| formula | case | method | remark | E$_B$(W 4f7/2) (E$_F$ = 0, calibrated to one experimental line) [eV] | W 4f7/2 binding energy shift relative to the substrate peak [eV] |
|---|---|---|---|---|---|
| bare W(110) surface | surface W atom (bonded to 10 W, and to I of the adsorbate; level with the adsorbate-free surface's top heavy atom; one of 2 alike) beside reacted HI (split into I (on W) and H (on W)), coverage 0.88 per nm² | RPBE ΔSCF on r2SCAN+rVV10 geometries | its lab check passed, but had no case like this; other products may be lower | 31.17 | -0.22 |